First-principles data

Ca2AlCrF10 (P-1), at 6 GPa
functional: OFR2
net magnetic moment: 0.21 μB/atom

Ta3W3Mo2 (Immm)
functional: r²SCAN+D3(BJ)-ATM+SOC
density of states within about 0.2 eV of the Fermi level: 0.460 states/eV per atom

ordered Ti0.25Zr0.75S1.5Se0.5 (R-3m)
functional: vdW-DF2
shear modulus (Hill average): 25.16 GPa
Young's modulus (Hill average): 62.73 GPa
elastic constant C11: 73.14 GPa
elastic constant C12: 23.11 GPa
elastic constant C13: 22.60 GPa
elastic constant C33: 89.38 GPa

YPt2Ge2 (I4/mmm)
functional: DFT (r2SCAN)
lattice constant a: 4.332 Å
lattice constant c: 9.857 Å
density: 11.21 g/cm³
mean distance to the nearest neighbour: 2.630 Å